Q: What does HSE06 on r2SCAN geometries give for an O atom (bonded to 1 In, 1 Ga and 1 Zn; 2.81 Å from the defect) at interstitial H (charge -1; as H on metal; nearest metals In at 1.9 Å, In at 2.0 Å, Ga at 3.2 Å, Ga at 3.3 Å and Ga at 3.4 Å) in amorphous form of InGaZnO4 (remark: such values missed their lab check; a learned potential made the glass; usually not the lowest form at this charge; includes a lasting rearrangement of the glass)?
A: The ¹⁷O NMR quadrupolar coupling parameter C_Q is 5.02 MHz.